Formula  Space group  System  Method  Result
WRu3  Pm-3m  -  PBEsol+DMFT  largest lasting moment of a d shell in the paramagnet 0.124 μB; largest instantaneous moment of a d shell 1.556 μB; mass enhancement of the quasiparticles 1.171
Mn<sub>2</sub>C  Pnnm  -  PBEsol+DMFT  largest lasting moment of a d shell in the paramagnet 1.949 μB; largest instantaneous moment of a d shell 2.661 μB
MnFe<sub>3</sub>PtNi<sub>3</sub>  Imm2  -1% equibiaxial strain in (001)  PBEsol+DMFT  largest lasting moment of a d shell in the paramagnet 3.404 μB; largest instantaneous moment of a d shell 3.602 μB
iron trihydride  Pm-3m  -  PBEsol+DMFT  largest lasting moment of a d shell in the paramagnet 0.470 μB; largest instantaneous moment of a d shell 1.729 μB; mass enhancement of the quasiparticles 1.616